First-principles data

TaNbN in Cm, +1.6% [100] uniaxial strain by r²SCAN → length of lattice vector a 5.384 Å, b-axis lattice constant 9.144 Å, unit-cell parameter c 4.932 Å, density 11.81 g/cc, mean nearest-neighbour (NN) spacing 2.153 Å, min. Ta–1NN distance 2.142 Å
Mg3Se2S in Cmc21, +0.5% (010) biaxial strain by GGA-PBEsol → length of lattice vector a 12.53 Å, b-axis lattice constant 7.152 Å, unit-cell parameter c 6.687 Å, density 2.914 g/cc, mean nearest-neighbour (NN) spacing 2.491 Å, min. S–1NN distance 2.451 Å
Sc3InN4 in Pm-3m by GGA-PBEsol → length of lattice vector a 4.516 Å, density 5.511 g/cc, mean nearest-neighbour (NN) spacing 2.258 Å
Tb2Hf2Co4Ge7 in I4/mmm by GGA-PBE → length of lattice vector a 13.47 Å, unit-cell parameter c 5.311 Å
ZrTaNb2N4 in Pmm2, +2.4% (001) biaxial strain by GGA-PBEsol → length of lattice vector a 3.073 Å, b-axis lattice constant 5.636 Å, unit-cell parameter c 5.121 Å, density 9.624 g/cc, mean nearest-neighbour (NN) spacing 2.206 Å, min. Ta–1NN distance 2.197 Å
PtPd5Ge2Si in Pm by GGA-PBE → length of lattice vector a 6.641 Å, b-axis lattice constant 3.538 Å, unit-cell parameter c 6.684 Å, density 10.91 g/cc, mean nearest-neighbour (NN) spacing 2.500 Å, β (conventional cell) 119.2 °
HFeS2 in Cmcm, at 12 GPa by GGA-PBEsol (remark: doubtful) → length of lattice vector a 3.198 Å, b-axis lattice constant 14.36 Å, unit-cell parameter c 4.258 Å, density 4.111 g/cc, mean nearest-neighbour (NN) spacing 1.860 Å, min. H–1NN distance 1.574 Å
ordered Hf0.5Zr0.5O2 in P21/c by LDA → length of lattice vector a 5.769 Å, b-axis lattice constant 4.798 Å, unit-cell parameter c 5.768 Å, density 7.513 g/cc, mean nearest-neighbour (NN) spacing 2.065 Å, β (conventional cell) 112.5 °
Ca3Ga2O5Cl2 in I4/mmm, -1% [110] uniaxial strain by PBE+D3(BJ) → length of lattice vector a 3.813 Å, unit-cell parameter c 23.26 Å, density 4.033 g/cc, mean nearest-neighbour (NN) spacing 2.219 Å, min. Ca–1NN distance 2.398 Å, longest Ca–X distance (X = first-shell neighbor) 2.895 Å
Cd2AsCl in P3m1 by GGA-PBE → length of lattice vector a 4.509 Å, unit-cell parameter c 7.073 Å, density 4.470 g/cc, mean nearest-neighbour (NN) spacing 2.648 Å
ordered W0.5Mo0.5Al5 in P312 by GGA-PBEsol → length of lattice vector a 4.874 Å, unit-cell parameter c 8.822 Å, density 5.028 g/cc, mean nearest-neighbour (NN) spacing 2.734 Å
KScHf2O6 in Amm2 by r²SCAN → length of lattice vector a 8.136 Å, b-axis lattice constant 5.659 Å, unit-cell parameter c 5.918 Å, density 6.546 g/cc, mean nearest-neighbour (NN) spacing 2.085 Å
GeSi2 in Cm, under an applied pressure of 4 GPa by GGA-PBE → length of lattice vector a 14.40 Å, b-axis lattice constant 3.862 Å, unit-cell parameter c 9.237 Å, density 3.467 g/cc, mean nearest-neighbour (NN) spacing 2.354 Å, min. Si–1NN distance 2.329 Å
In2NAs in P-4m2 by GGA-PBEsol → length of lattice vector a 3.901 Å, unit-cell parameter c 5.559 Å, density 6.254 g/cc, mean nearest-neighbour (NN) spacing 2.324 Å
SnSi2O6 in C2 by GGA-PBE → length of lattice vector a 9.362 Å, b-axis lattice constant 4.962 Å, unit-cell parameter c 5.760 Å, density 3.362 g/cc, mean nearest-neighbour (NN) spacing 1.668 Å, β (conventional cell) 90.73 °
Nb2O5 in Pbam, +1.5% (001) biaxial strain by GGA-PBE → length of lattice vector a 5.825 Å, b-axis lattice constant 12.32 Å, unit-cell parameter c 3.608 Å, density 3.409 g/cc, mean nearest-neighbour (NN) spacing 1.857 Å, min. Nb–1NN distance 1.801 Å [lab value: unstrained Nb2O5 (phase not stated): density 4.47 g/cm³]
WMoS2Se2 in P3m1, -0.5% (0001) biaxial strain by PBE+D3(BJ) → length of lattice vector a 3.195 Å, unit-cell parameter c 12.41 Å, density 7.594 g/cc, mean nearest-neighbour (NN) spacing 2.444 Å, min. S–1NN distance 2.400 Å, longest S–X distance (X = first-shell neighbor) 2.408 Å
CoAg in P-6m2 by GGA-PBEsol → length of lattice vector a 2.666 Å, unit-cell parameter c 4.483 Å, density 10.04 g/cc, mean nearest-neighbour (NN) spacing 2.666 Å
NbP in I41md, -0.75% (110) biaxial strain by GGA-PBEsol → length of lattice vector a 3.311 Å, unit-cell parameter c 11.22 Å, density 6.694 g/cc, mean nearest-neighbour (NN) spacing 2.504 Å, min. P–1NN distance 2.504 Å, longest P–X distance (X = first-shell neighbor) 2.528 Å [lab value: unstrained NbP (NbP type, room-temperature phase, I41md): a = 3.325, c = 11.38 Å; unstrained NbP (tetragonal, I41md): density 6.5 g/cm³ (298 K)]
NaBeSb in P63/mmc, -2.4% (0001) biaxial strain by GGA-PBEsol → length of lattice vector a 4.041 Å, unit-cell parameter c 9.274 Å, density 3.893 g/cc, mean nearest-neighbour (NN) spacing 2.652 Å, min. Na–1NN distance 3.289 Å, longest Na–X distance (X = first-shell neighbor) 3.289 Å [lab value: unstrained NaBeSb (Ni2In type, P63/mmc): a = 4.144, c = 9.32 Å (X-ray diffraction), density 3.71 g/cm³ (directly measured density)]
CaLuMn2O6 in Pmc21 by PBE+U → length of lattice vector a 7.536 Å, b-axis lattice constant 5.279 Å, unit-cell parameter c 5.534 Å
ordered In0.2Ga0.8As in R3m, under an applied pressure of 4 GPa by GGA-PBEsol → length of lattice vector a 3.987 Å, unit-cell parameter c 49.01 Å, density 5.673 g/cc, mean nearest-neighbour (NN) spacing 2.421 Å, min. In–1NN distance 2.522 Å, longest In–X distance (X = first-shell neighbor) 2.577 Å
SmSbTe in P4/nmm by GGA-PBEsol → length of lattice vector a 4.319 Å, unit-cell parameter c 9.108 Å, density 7.813 g/cc, mean nearest-neighbour (NN) spacing 3.108 Å, min. Te–1NN distance 3.135 Å, longest Te–X distance (X = first-shell neighbor) 3.241 Å
BaPbTi2O6 in Pmm2 by GGA-PBEsol → length of lattice vector a 3.935 Å, b-axis lattice constant 7.856 Å, unit-cell parameter c 4.090 Å, density 7.043 g/cc, mean nearest-neighbour (NN) spacing 2.043 Å
Cu2NiO4 in Imma by GGA-PBE → length of lattice vector a 5.661 Å, b-axis lattice constant 5.725 Å, unit-cell parameter c 8.784 Å, density 5.827 g/cc, mean nearest-neighbour (NN) spacing 1.930 Å, min. O–1NN distance 1.919 Å
ordered Hg0.5Zn0.5S in P3m1 by GGA-PBEsol → length of lattice vector a 3.946 Å, unit-cell parameter c 6.585 Å, density 6.173 g/cc, mean nearest-neighbour (NN) spacing 2.377 Å
ordered WS1.5Se0.5 in P3m1, under an applied pressure of 1.5 GPa by r2SCAN+D3(BJ) → length of lattice vector a 3.187 Å, unit-cell parameter c 12.31 Å, density 8.324 g/cc, mean nearest-neighbour (NN) spacing 2.422 Å
BaPbZr2O6 in Pmm2, +0.5% [010] uniaxial strain by GGA-PBEsol → length of lattice vector a 4.163 Å, b-axis lattice constant 8.367 Å, unit-cell parameter c 4.195 Å, density 7.080 g/cc, mean nearest-neighbour (NN) spacing 2.182 Å, min. Ba–1NN distance 2.871 Å
Pb3C2Ge in P3m1, under an applied pressure of 3 GPa by GGA-PBEsol → length of lattice vector a 3.636 Å, unit-cell parameter c 21.94 Å, density 9.492 g/cc, mean nearest-neighbour (NN) spacing 2.399 Å, min. Pb–1NN distance 2.242 Å, longest Pb–X distance (X = first-shell neighbor) 2.973 Å
LaLuAl2O6 in R32, -1.2% (0001) biaxial strain by GGA-PBEsol → length of lattice vector a 5.221 Å, unit-cell parameter c 12.88 Å, density 7.597 g/cc, mean nearest-neighbour (NN) spacing 1.958 Å, min. La–1NN distance 2.355 Å, longest La–X distance (X = first-shell neighbor) 2.355 Å
Cu2GaAlO4 in P-3m1, -1% uniaxial strain along [0001] by GGA-PBEsol → length of lattice vector a 2.921 Å, unit-cell parameter c 11.25 Å, density 5.748 g/cc, mean nearest-neighbour (NN) spacing 1.864 Å, min. O–1NN distance 1.833 Å, longest O–X distance (X = first-shell neighbor) 1.971 Å
WMoSe2Te2 in P-6m2 by rev-vdW-DF2 → length of lattice vector a 3.412 Å, unit-cell parameter c 13.61 Å, density 8.382 g/cc, mean nearest-neighbour (NN) spacing 2.640 Å, min. Te–1NN distance 2.711 Å, longest Te–X distance (X = first-shell neighbor) 2.711 Å